Calculated properties

With r2SCAN+rVV10, we obtain for InK<sub>2</sub>AsCl<sub>6</sub> in R3 an n-type DOS effective mass of 1.4 mₑ, a conduction band effective density of states N<sub>c</sub> at room temperature of 4.1e+19 cm⁻³, an energy offset of the second conduction band from the first of 0.00 eV, a hole mass of 0.20 mₑ, a density of states effective mass of holes of 0.19 mₑ and a valence band effective density of states N<sub>v</sub> at room temperature of 2e+18 cm⁻³.

Calculations on Na<sub>4</sub>Sb<sub>3</sub>AsSe<sub>8</sub> in R-3m with r2SCAN+rVV10 yield a calculated E<sub>gap</sub> with SO coupling of 0.70 eV.

With r2SCAN + SOC, we obtain for CdGaCrO4 in Imma a local orbital moment on Cr for spin quantisation along the a axis of -0.026 Bohr magnetons and an orbital magnetic moment of chromium with spins along the b axis of -0.024 Bohr magnetons.

With DFT-r2SCAN, we obtain for AuCuS in Cmcm a m<sub>e</sub>*[010] of 0.26 mₑ, an effective mass of electrons along the crystallographic c axis of 0.28 mₑ and an electron m* (∥ a) of 0.42 mₑ.